With r²SCAN, we obtain for K$_{3}$PuO$_{4}$(OH)$_{2}$·2H$_{2}$O in No. 14 an average frequency weighted by the K partial VDOS of 126 cm^-1, an average frequency weighted by the Pu partial VDOS of 159 cm^-1, an average frequency weighted by the O partial VDOS of 370 cm^-1 and an average frequency weighted by the H partial VDOS of 1681 cm^-1. With r²SCAN, we obtain for BaCaP4O12 in P21/c an avg. on-site spring constant k of Ba of 94 N/m, an avg. on-site spring constant k of Ca of 148 N/m, an avg. on-site spring constant k of P of 1035 N/m and an avg. on-site spring constant k of O of 383 N/m. Calculations on ZnIn$_{2}$GeO$_{6}$ in No. 146 with r²SCAN yield a second-order elastic constant C$_{15}$ of -2.7 GPa. Calculations on SrCaZnBi$_{2}$ in No. 36 with r2SCAN+rVV10 yield a maximum phonon wavenumber of 230 cm^-1, a DOS-weighted average phonon frequency ω$_{av}$ of 106 cm^-1, a Debye temperature θ$_{D}$ from the average phonon frequency of 203 K, a maximum phonon gap of 0 cm^-1, a ZPVE of 19.7 meV/atom and a mass-specific isochoric heat capacity at 298 K of 0.199 kJ/(kg K). Calculations on Cu$_{2}$ZnHfS$_{4}$ in No. 121 with r²SCAN yield an avg. on-site spring constant k of Cu of 61 N/m, an avg. on-site spring constant k of Zn of 99 N/m, an avg. on-site spring constant k of Hf of 271 N/m and an avg. on-site spring constant k of S of 155 N/m. With r²SCAN, we obtain for Hg$_{2}$ZnO$_{3}$ in No. 36 (remark: has imaginary modes; may be too low, without LO-TO splitting) a maximum phonon wavenumber of 524 cm^-1. Calculations on CsTmZnSe3 in Cmcm (at 600 K) with r2SCAN+rVV10 yield a lattice contribution to the thermal conductivity of 0.81 W m⁻¹ K⁻¹, a k$_{L}$ (no isotope scattering) of 0.81 W m⁻¹ K⁻¹, a κ$_{ph}$ with boundary scattering for 100 nm grains of 0.70 W m⁻¹ K⁻¹, a lattice thermal diffusivity of 0.57 mm²/s, a volumetric specific heat at constant volume of 1.42 MJ/(m³ K) and a heat-capacity-weighted anharmonic linewidth (% of frequency) of 4.2. With r²SCAN, we obtain for CaBi(BO$_{3}$)$_{2}$ in No. 148 (temp. 300 K) a median MFP of heat-carrying phonons of 20 nm, a thermal-conductivity-weighted median phonon group velocity of 2.5 km/s and a κ-weighted median phonon relaxation time of 6.8 ps. With r2SCAN+rVV10, we obtain for SrBiF$_{6}$ in No. 166 a formation energy of -2.93 eV/atom. With r2SCAN + spin-orbit coupling, we obtain for Ag$_{3}$NSeO$_{3}$ in No. 161 (remark: The undoped crystal's own electrons and holes change the coefficient by 10 μV/K or more up to 10¹⁹ per cm³ at 900 K, and the second set's often at heavier doping and lower temperature too. Those values, of which some even have their sign reversed, hang on the gap, and on giving electrons and holes the same relaxation time. r2SCAN usually makes a gap too narrow. HSE06 gives these bands a gap of 1.84 eV) an intrinsic σ/τ at 600 K of 0.0015 ×10¹⁸ per Ω m s and an intrinsic σ/τ at 900 K of 0.051 ×10¹⁸ per Ω m s. Calculations on ZnAl2Te4 in I-4 with r2SCAN and r2SCAN+rVV10 yield an ordinary refractive index of 2.716 and a refractive index for light polarized along the c axis of 2.722. With r²SCAN, we obtain for Ca$_{3}$Ti$_{2}$O$_{7}$ in No. 44 a position of the strongest Raman peak of 680 cm^-1, a percentage share of the strongest Raman line in the spectrum's area of 12, a Raman efficiency of the strongest peak of 230 ×10⁻⁹ per cm per sr, a combined scattering efficiency of all Raman-active modes of 1900 ×10⁻⁹ per cm per sr and an average ion-clamped dielectric constant of 4.81. With r²SCAN, we obtain for Y3Si4 in Cmcm (remark: has imaginary modes) a minimum phonon frequency (negative if imaginary) of -76 cm^-1 and a maximum phonon wavenumber of 363 cm^-1. Calculations on ZnCrO$_{4}$ in No. 63 (temp. 300 K) with r²SCAN yield a κ$_{L}$ along a in a single 100 nm grain of 4.6 W m⁻¹ K⁻¹, a lattice thermal conductivity along the b axis within a single 100 nm grain of 3.0 W m⁻¹ K⁻¹ and an intragrain lattice thermal conductivity along c for a grain size of 100 nm of 2.9 W m⁻¹ K⁻¹. With r²SCAN, we obtain for BaLa$_{2}$O$_{4}$ in No. 227 a frequency of the most intense IR-active phonon of 206 cm^-1, an IR intensity of the most intense mode of 2161 km/mol, a ΣI_IR of 5743 km/mol and a maximum polar-mode LO frequency ω$_{LO}$ of 492 cm^-1. With r2SCAN+rVV10, we obtain for Y$_{2}$C electride in No. 166 (remark: without LO-TO splitting) an ω$_{max}$(Γ) of 384 cm^-1. With r²SCAN, we obtain for SrMgF$_{4}$ in No. 36 a position of the strongest Raman peak of 283 cm^-1, a percentage share of the strongest Raman line in the spectrum's area of 21, a Raman efficiency of the strongest peak of 3.0 ×10⁻⁹ per cm per sr, a combined scattering efficiency of all Raman-active modes of 14 ×10⁻⁹ per cm per sr and an average ion-clamped dielectric constant of 2.10. Calculations on InB$_{5}$O$_{8}$(OH)$_{2}$ in No. 5 with HSE06 yield a high-frequency dielectric constant ε$_{∞}$ of 2.91, a refractive index (RI) of 1.71, a birefringence Δn of 0.053, a reflectance in the transparent region below the gap of 0.068 and a high-frequency polarizability α$_{∞}$ of 13.3 Å³ per formula unit. With HSE06 + spin-orbit coupling, we obtain for p-type transport in Ge$_{7}$Si$_{25}$ in No. 1 a Seebeck coefficient at 900 K and a carrier concentration of 1e+18 cm⁻³ of 581 μV/K, a Seebeck coefficient at 900 K and a carrier concentration of 1e+19 cm⁻³ of 425 μV/K, a Seebeck coefficient at 900 K and a carrier concentration of 1e+20 cm⁻³ of 237 μV/K and a Seebeck coefficient at 900 K and a carrier concentration of 1e+21 cm⁻³ of 87 μV/K. Calculations on CoAsO4 in I41md (at 300 K) with r2SCAN+U yield a κ$_{L}$ along a in a single 100 nm grain of 16 W m⁻¹ K⁻¹, a lattice thermal conductivity along the b axis within a single 100 nm grain of 16 W m⁻¹ K⁻¹ and an intragrain lattice thermal conductivity along c for a grain size of 100 nm of 28 W m⁻¹ K⁻¹. Calculations on rock-salt PbTe with r2SCAN+rVV10 and r2SCAN yield a Fröhlich coupling constant α for electrons of 0.472, a polaron binding energy for electrons of 7.0 meV, a polaron-renormalized electron effective mass of 0.16 m_e, a hole Fröhlich parameter α$_{h}$ of 0.432, a binding energy E$_{pol}$ of a hole polaron of 6.4 meV and a polaron-renormalised hole mass of 0.13 m_e. Calculations on conduction-band electrons in Mg$_{3}$ZnO$_{4}$ in No. 123 with HSE06 + spin-orbit coupling yield a Seebeck coefficient at 600 K and a carrier concentration of 1e+18 cm⁻³ of -445 μV/K, a Seebeck coefficient at 600 K and a carrier concentration of 1e+19 cm⁻³ of -252 μV/K and a Seebeck coefficient at 600 K and a carrier concentration of 1e+20 cm⁻³ of -92 μV/K. With HSE06 + spin-orbit coupling, we obtain for W$_{3}$MoSe$_{8}$ in No. 187 an intrinsic Seebeck coefficient at 600 K of -131 μV/K and an intrinsic Seebeck coefficient at 900 K of -28 μV/K. Calculations on InSbO$_{4}$ in No. 14 (temp. 600 K) with r²SCAN yield a κ$_{L}$ along a in a single 100 nm grain of 6.3 W m⁻¹ K⁻¹, a lattice thermal conductivity along the b axis within a single 100 nm grain of 6.1 W m⁻¹ K⁻¹ and an intragrain lattice thermal conductivity along c for a grain size of 100 nm of 7.0 W m⁻¹ K⁻¹. Calculations on ScRhSi$_{2}$ in No. 62 with r2SCAN + spin-orbit coupling (remark: The undoped crystal's own electrons and holes change the coefficient by 10 μV/K or more up to 10²¹ per cm³ at 300 K, up to 10²¹ at 600 K and up to 10²¹ at 900 K, and the second set's often at heavier doping and lower temperature too. Those values hang on the overlap, and on giving electrons and holes the same relaxation time. HSE06 gives these bands no gap) yield a S$_{undoped}$(300 K) with DOS scattering of -4 μV/K, a S$_{undoped}$(600 K) with DOS scattering of 12 μV/K and a S$_{undoped}$(900 K) with DOS scattering of 19 μV/K. With r2SCAN+rVV10, we obtain for Cs$_{2}$O$_{2}$ in No. 71 a Cs rms displacement from equilibrium along a, ⟨u_a²⟩^(1/2), at 298 K of 0.150 Å, a Cs rms displacement from equilibrium along b, ⟨u_b²⟩^(1/2), at 298 K of 0.154 Å, a r.m.s. amplitude of thermal vibration of Cs along the c-axis at T = 298 K of 0.149 Å, an O rms displacement from equilibrium along a, ⟨u_a²⟩^(1/2), at 298 K of 0.147 Å, an O rms displacement from equilibrium along b, ⟨u_b²⟩^(1/2), at 298 K of 0.145 Å and a r.m.s. amplitude of thermal vibration of O along the c-axis at T = 298 K of 0.183 Å. Calculations on Y$_{3}$AlO$_{6}$ in No. 148 with r²SCAN yield an avg. on-site spring constant k of Y of 274 N/m, an avg. on-site spring constant k of Al of 243 N/m and an avg. on-site spring constant k of O of 186 N/m. With HSE06 + spin-orbit coupling, we obtain for p-type transport in K$_{2}$S$_{5}$ in No. 19 a maximum PF/τ at room temperature of 5.3 ×10¹⁰ W/(m K² s), a maximum PF/τ at 600 K of 7.1 ×10¹⁰ W/(m K² s) and a maximum PF/τ at 900 K of 8.0 ×10¹⁰ W/(m K² s). Calculations on CaMn$_{2}$SnO$_{6}$ in No. 146 with r2SCAN+U yield a r.m.s. amplitude of thermal vibration of Ca along the c-axis at T = 298 K of 0.082 Å, a √⟨u_⊥c²⟩ of Ca at 298 K of 0.078 Å, a r.m.s. amplitude of thermal vibration of Mn along the c-axis at T = 298 K of 0.070 Å, a √⟨u_⊥c²⟩ of Mn at 298 K of 0.065 Å, a r.m.s. amplitude of thermal vibration of Sn along the c-axis at T = 298 K of 0.065 Å and a √⟨u_⊥c²⟩ of Sn at 298 K of 0.058 Å. Calculations on Ga$_{7}$AlAs$_{8}$ in No. 216 with r²SCAN (remark: signs depend on the cell's orientation) yield a piezoelectric coefficient d$_{14}$ of 3.7 pC/N. Calculations on SrCa5S6 in C2/m (at 600 K) with r²SCAN yield a lattice thermal conductivity along the a axis of 4.6 W m⁻¹ K⁻¹, a lattice thermal conductivity along [010] of 4.5 W m⁻¹ K⁻¹ and a lattice thermal conductivity κ$_{l}$ in the c direction of 4.8 W m⁻¹ K⁻¹. Calculations on Zr$_{3}$GaO in No. 63 with r²SCAN (remark: without LO-TO splitting) yield an ω$_{max}$(Γ) of 439 cm^-1.